compound, case, method, remark, ΔG‡ at 25 °C (maximum rise in G from the reactants or any prior minimum) [kJ/mol], "log₁₀(k_TST/s⁻¹) per bond (25 °C, [etchant] = 1 M)"
cleavage of the In–As bond by aqueous OH⁻ in the InCl2(H2O)-AsH2 cluster model of InAs, "3 additional explicit water molecules, 1 M etchant, hydrolysis", ωB97M-V/C-PCM//B3LYP-D4, "this method missed its lab check; the metal has fewer neighbors than in many solids, so may react far more easily than its film; the metal may hold too few waters; ωB97M-V's barriers on metals are below measured ones", 116.9, -7.7
aqueous cleavage of the B-N bond of B(NH2)(OH)-NHB(NH2)2 (a cluster model of boron nitride) by acid hydrolysis with H3O⁺, "3 additional explicit H₂O, etchant at 1 mol L⁻¹, associative reaction path", r²SCAN-D4/SMD//B3LYP-D4, "this method missed its lab check; probably overstates the barrier, as another protonated group would leave first", 33.9, 6.9